Within r²SCAN-D4//ωB97X-D3(BJ), the gas-phase dissociative electron attachment e⁻ + RhMeF → RhF + CH3⁻ (remark: not checked against measurements; an electronic state is unsure) is found to have a thermochemical threshold at 0 K of 2.40 eV. the beryllium–indium neutral-atom pair in isolation (lowest state found, φ defined by V(r) = (Z_1Z_2e²/4πε_0r)φ(r)) was studied in scalar-relativistic r²SCAN (remark: not checked against measurements), where its screening function at an interatomic distance of 0.9 Å equals 0.0198, its screening function at an interatomic distance of 1 Å equals 0.0143, its screening function at an interatomic distance of 1.1 Å equals 0.0105, its screening function at an interatomic distance of 1.2 Å equals 0.00783, its screening function at an interatomic distance of 1.3 Å equals 0.00581 and its screening function at an interatomic distance of 1.4 Å equals 0.00426. A defect pair of interstitial H and N incorporated on the O sublattice in ferroelectric orthorhombic HfO₂ (charge 0, at a 3-fold site of O, C1 symmetry, atom: the defect's H, with 1 N and 2 Hf as neighbours) was studied in r2SCAN, where its H···O distance to the nearest acceptor that the N–H bond points toward equals 2.09 Å, its N···O distance to the nearest acceptor that the N–H bond points toward equals 2.76 Å and its donor–hydrogen–acceptor angle for N–H and the nearest acceptor it faces (O) equals 122 deg. the aqueous-phase reaction of H2O with Si(OH)₃-SiH₃ (Si cluster model) that breaks the Si-Si bond (3 additional explicit water molecules, pure water, associative mechanism) was studied in PBE0-D3(BJ)/SMD//B3LYP-D4 (remark: this method missed its lab check), where its Δ‡G at 25 °C (greatest increase from the reactants or any preceding local minimum) equals 94.2 kJ/mol and its lg(k/s⁻¹) per bond from Eyring theory in pure H2O at 25 °C equals -3.7. Within ωB97M-V/SMD//B3LYP-D4, the scission of the Si-N bond of Si(NHSiH₃)(NH₂)₂-NH₂ (a Si3N4 model cluster) by HF₂⁻ in aqueous solution (microsolvated by 3 extra waters, 1 mol/L etchant, associative route) (remark: this method missed its lab check) is found to have a G_rel of the reactant complex (RC) at 25 °C, with the infinitely separated reactants set to zero of 18.3 kJ/mol, a first transition-state free energy referenced to the reactants at infinite separation (silicon–fluorine bond formation, 25 °C) of 27.4 kJ/mol, a ΔG(INT) vs. separated reactants (adduct, 25 °C) of -25.0 kJ/mol, a ΔG‡(TS2) with respect to the separated reactants for Si–N bond scission at 25 °C of -16.9 kJ/mol and a relative free energy of the product complex (PC) at 25 °C, with the sum of the isolated reactants set to zero of -33.9 kJ/mol. the aqueous cleavage of the Si-Si bond of Si(OH)-Si across the dimer of a nine-atom cage cut from Si(100) and capped with H (a cluster model of silicon) by F⁻ (microsolvated by 3 extra waters, 1 mol/L etchant, associative route) was studied in ωB97M-V/SMD//B3LYP-D4 (remark: this method missed its lab check), where its G_rel of the reactant complex (RC) at 25 °C, with the infinitely separated reactants set to zero equals 19.1 kJ/mol, its first transition-state free energy referenced to the reactants at infinite separation (silicon–fluorine bond formation, 25 °C) equals 72.9 kJ/mol, its ΔG of the first intermediate (adduct) vs. separated reactants at 25 °C equals 25.5 kJ/mol, its free energy of the second transition state (Si–Si bond breaking) with respect to the isolated reactants at 25 °C equals 31.4 kJ/mol, its relative Gibbs energy ΔG of INT2 (bond cleaved, incoming group bound to the central atom, 25 °C, separated reactants as zero) equals 18.7 kJ/mol and its Gibbs free energy change at 25 °C from the isolated reactants to the third transition state (transfer of hydrogen) equals 36.3 kJ/mol. Within HSE06 on r²SCAN geometries, the 99 O atoms in amorphous In-Ga-Zn-O (In:Ga:Zn = 2:1:1) (pristine structure from quench run 7) (remark: such values missed their lab check; a learned potential made the glass) is found to have a mean abs(C_Q) of O-17 over all sites of 3.95 MHz, a mean absolute ¹⁷O C_Q of the 54 OM3 sites (M = metal) of 4.96 MHz and a mean absolute ¹⁷O C_Q of the 45 OM4 sites (M = metal) of 2.73 MHz. An N atom (bonded to 3 Ir of the surface) of adsorbed atomic N on adsorbate-free Ir(111) (adsorption density 0.98 nm⁻²) was studied in PBEsol ΔSCF on r²SCAN+rVV10 geometries, where its N 1s binding energy (referenced to the Fermi level, calibrated to one measured line) equals 397.77 eV. The band of the bend of OH bonded to Al (mixed with the Al-O stretch of OH bonded to Al; 6 modes per cell) on AlN(10-10) surface with each top-layer Al capped by one OH and each top-layer N by one H (computational cell 0.9 nm² in area) was studied in PBEsol (remark: not checked against measurements; rough, from few k-points), where its in-plane infrared intensity I_x + I_y per cell equals 640 km/mol. One CH4 molecule in a-SiN:H with 20 at.% H (Si₄₄N₆₂H₂₆ model) (lowest-energy solute site in one amorphous cell, centred 1.91 Å from the nearest atom of the solute-free host, minimum solute–host separation r(H–H) = 1.91 Å) was studied in r²SCAN on r²SCAN+rVV10 geometries (remark: not checked against measurements; the glass is a bond-switching model), where its solution energy (relative to the free gas, negative if bound) equals 0.81 eV. F₄Zr [P2₁/c, no. 14] was studied in r²SCAN+rVV10//rev-vdW-DF2 (remark: not checked against measurements), where its ΔG_f(200 °C) from Zr(s) and F₂(g, 1 bar), harmonic approximation equals -3.753 eV/atom, its ΔG_f(300 °C) from Zr(s) and F₂(g, 1 bar), harmonic approximation equals -3.686 eV/atom and its ΔG_f(400 °C) from Zr(s) and F₂(g, 1 bar), harmonic approximation equals -3.619 eV/atom. Within r2SCAN, an In atom (with a share of the trapped electrons; neighbours O at 2.07, 2.10 and 2.19 Å; nearest metal In at 2.98 Å; 1.69 Å from the defect) at an O vacancy (charge 0; the missing O was bonded to 4 In; nearest metals In at 1.7 Å, In at 1.9 Å, In at 2.4 Å, In at 2.7 Å and In at 3.5 Å) in amorphous In-Ga-Zn-O (In:Ga:Zn = 4:1:1) (remark: such values missed their lab check, which had only other elements; a learned potential made the glass; the sign means little, as η is near 1) is found to have a ¹¹⁵In C_Q of -226 MHz and a quadrupolar asymmetry of 0.83. Within r2SCAN, a vacancy of O next to interstitial H in bixbyite In2O3 [Ia-3] (charge +1, C1 symmetry, local vibrational mode: the 2nd highest of 3) (remark: the H fills the vacancy) is found to have a fraction of the mode's kinetic energy localized on the defect's H atom of 0.92 and an angle of the mode eigenvector to a ⟨111⟩ axis at the defect's hydrogen atom of 7 deg. Interstitial H next to interstitial O in zinc-blende SiGe [F-43m] (an ordered alloy, charge -1, Cs symmetry, local vibrational mode: the 3rd highest of 8, shared by the defect's O and H) was studied in r2SCAN, where its isotopic shift in harmonic frequency when the defect's ¹⁶O is replaced by ¹⁸O equals -27.1 cm-1 and its ²⁸Si→³⁰Si isotope shift of the harmonic frequency for one Si atom 1.60 Å from the defect's H equals -7.3 cm-1. a self-supporting (112)-cut sheet of tetragonal anatase (I41/amd) TiO₂ made up of 6 layers of cations (bare slab subjected to a biaxial strain of +2%) was studied in one-shot HSE06 on r²SCAN+rVV10 orbitals and geometries (remark: not checked against measurements; one-shot gaps come out too wide in this compound; the k-mesh can miss a band edge), where its E_ea averaged over the two sides equals 4.61 eV and its calculated band gap E_g (counting any surface states) equals 4.2 eV. the Rh(111) surface reaction Cp + O → cyclo[CCHCHCHCH] + OH (all species adsorbed) was studied in harmonic transition-state theory on optB88-vdW//rev-vdW-DF2 (remark: the same calculation in rev-vdW-DF2 missed its lab check on barriers), where its log10 of the forward rate constant in s⁻¹ at 200 °C, per site at unit coverages equals -4.0, its log10 of the forward rate constant in s⁻¹ at 300 °C, per site at unit coverages equals -0.9, its log10 of the forward rate constant in s⁻¹ at 400 °C, per site at unit coverages equals 1.2 and its common logarithm of the rate constant of the back reaction in s⁻¹ per site, at 300 °C and unit coverages equals 6.9. The reaction Si-CH3 + HF → Si-F + CH4 of one molecule with one Si-CH3 bond in porous organosilicate glass (SiCOH) with two methyl groups to three Si (modelled as Si27C18O45H54) (at one 1.84 Å bond picked for a low transition state, with the attacked Si bonded to O at 1.62, O at 1.62, O at 1.63 and C at 1.84 Å, and the leaving C to H at 1.09, H at 1.09, H at 1.10 and Si at 1.84 Å at angles of 110°, 111° and 111° to the bond, at the transition state) was studied in r²SCAN+rVV10 (remark: the glass is a bond-switching model), where its atoms-in-molecules (AIM) charge on the Si undergoing attack equals 3.20 e, its net Bader charge on the departing C equals -0.64 e, its Bader charge q of the F from the incoming molecule equals -0.80 e and its q_Bader(transferred H) equals 0.41 e. Within r2SCAN, a Zn atom (bonded to 3 O; 3.94 Å from the defect) at an O vacancy (charge +2; the missing O was bonded to 1 In and 3 Zn; nearest metals Zn at 2.0 Å, Zn at 2.2 Å, In at 2.4 Å, Zn at 2.7 Å and Zn at 3.3 Å) in amorphous In-Zn oxide (In:Zn = 1:2) (remark: such values missed their lab check; a learned potential made the glass; includes a lasting rearrangement of the glass) is found to have a ⁶⁷Zn NQCC (C_Q) of 48.9 MHz and a quadrupolar asymmetry of 0.20. The etch step (*O)SiF3 + HF(g) → *OH + SiF4(g) (HF breaking the last Si-O back bond; once the site has reacted with 2 HF) on amorphous SiO₂ with a surface OH concentration of 4.1 × 10¹⁴ cm⁻² (initial first coordination shell of one Si: F at 1.57, 1.57, 1.57 Å and O at 1.59 Å, in-plane cell area 1.45 nm²) was studied in ωB97M-V//r²SCAN+rVV10 (remark: not checked against measurements; one patch of a glass that a learned potential made; one site of one small amorphous model; the surface is metastable, as it has a lower form), where its E_ads before reaction (negative = bound) equals -0.71 eV, its reaction energy at infinite separation of both reactants and products equals 0.07 eV, its best-site net reaction energy including product desorption, relative to the separated reactants equals -0.11 eV and its final-state energy before desorption, relative to the separated reactants equals -0.31 eV. Within HSE06 (partly with r²SCAN force constants) + T-matrix and Boltzmann transport, Ta incorporated on the Ga sublattice in beta-Ga₂O₃ [C2/m, no. 12] (octahedrally coordinated Ga site, q = +2, defect density 1e20 cm⁻³, without phonon-carrier scattering) (remark: the same calculation in r2SCAN missed its lab check on dopants that give free carriers; the defect's scattering is probably a little low; the longest shear waves are probably too slow) is found to have a mean phonon relaxation rate due to defect scattering at 1 THz of 1.2 ns⁻¹. The band of the O-H stretch of hydrogen-bonded OH bonded to two Al (7 modes per cell) on surface-hydroxylated α-Al₂O₃(0001) with bridge-bonded OH at an areal density of 15.3 nm⁻² (computational cell 1.4 nm² in area) was studied in r²SCAN+rVV10 (remark: not checked against measurements), where its infrared intensity I_⊥ (per cell, field perpendicular to the surface plane) equals 2.4 km/mol. A Zn atom (bonded to 4 O at 1.88 to 2.01 Å) in amorphous In-Ga-Zn-O (In:Ga:Zn = 1:1:4) (pristine structure from quench run 2) was studied in HSE06 on r²SCAN geometries (remark: such values missed their lab check; a learned potential made the glass), where its ⁶⁷Zn NQCC (C_Q) equals 16.0 MHz. Zn substituting for W at a ⟨100⟩ edge dislocation in W [Im-3m, no. 229] (b = ⟨100⟩, line direction ⟨011⟩, slip plane (011), defect spacing of 8.9 Å along the line) was studied in r²SCAN on PBEsol geometries (remark: this method missed its lab check), where its dislocation binding energy E_b (E_b > 0 means attraction) equals 1.78 eV. Within PBE0-D3(BJ)/SMD//B3LYP-D4, the aqueous cleavage of the In-O bond of [In(OH)3-OSi(OH)3]⁻ (a cluster model of a silicate of In) by water (3 extra explicit H2O, pure water, hydrolysis reaction) (remark: this method missed its lab check; the change with temperature is unreliable; the metal has fewer neighbors than in many solids, so may react far more easily than its film; the metal may hold too few waters; ωB97M-V's barriers on metals are below measured ones; forms with a further bridge, which can be much lower, were left out) is found to have a lg(k/s⁻¹) per bond from Eyring theory in pure H2O at 80 °C of 8.7 and a lg(k/s⁻¹) per bond from Eyring theory in pure H2O at 160 °C of 7.6. Within B2GP-PLYP-D3(BJ)//ωB97X-D3(BJ), gaseous RhF5 (name: rhodium pentafluoride) (remark: the singlet is spin-contaminated, so the true gap is probably about twice this) is found to have a S–T gap E_singlet − E_triplet (without ZPVE) of 0.22 eV. the copper–germanium neutral-atom pair in isolation (lowest potential curve found, separated-atom asymptote set to zero) was studied in scalar-relativistic LDA (remark: not checked against measurements), where its interaction energy at a separation of 2 Å equals -2.888 eV. Within LC-ωPBE-D3(BJ)/SMD//B3LYP-D4, the SiF-Si + HF₂⁻ reaction in water (Si–Si cleavage below the dimer, H-capped Si9 cluster of Si(100)) (microsolvated by 3 extra waters, 1 mol/L etchant, associative route) (remark: this method missed its lab check; no saddle was found, so a constrained structure stands in for it) is found to have a G(TS3) − ΣG(isolated reactants) for Si–F bond making with H transfer at 25 °C of 101.9 kJ/mol. a slab model of the monoclinic Hf₀.₅Zr₀.₅O₂ (-101) surface (P21/c, free-standing, 8 cation layers) (4 H₂O adsorbed on each side of the slab per 35 Å² cell, alternating Hf and Zr cation planes) was studied in r²SCAN+rVV10 (remark: not checked against measurements), where its mean surface M–(μ_3-OH) distance equals 2.28 Å, its mean QTAIM charge of surface OH with 3 nearest-neighbour cations equals -0.70 e, its average net Bader charge of surface H₂O not coordinated to any cation equals 0.01 e, its average bond length d_avg between surface H₂O and its 1 coordinating cation equals 2.22 Å and its ⟨q_Bader⟩ of μ_1-H₂O at the surface equals -0.01 e. a Si vacancy near the interface of SiO2 on Si(001) (model 3) (8.8 Å into the Si from interface 2, at a site bonded to 4 Si) was studied in TASK (remark: one site in one model; the defect moves or rebonds away from this site; the same calculation in HSE06 missed its lab check), where its Hubbard U of the defect level, U_eff, with q = 0 as the middle charge state equals 0.70 eV. Within B2GP-PLYP-D3(BJ)//ωB97X-D3(BJ), gaseous VI3 (name: vanadium triiodide) (remark: not checked against measurements; an electronic state is unsure) is found to have an IP_vert of 8.01 eV and an EA_ad of 3.34 eV. the gas-phase reaction WOBr4 + H2 → W(O)HBr3 + HBr was studied in ωB97M(2)//PBE0-D3(BJ) (remark: not checked against measurements), where its one-step activation enthalpy at 298 K relative to the separated reactants equals 108.1 kJ/mol. Within B2GP-PLYP-D3(BJ)//ωB97X-D3(BJ), the gas-phase reaction e + GeI → Ge⁺ + I + 2e (remark: not checked against measurements) is found to have a thermochemical threshold at 0 K of 10.63 eV.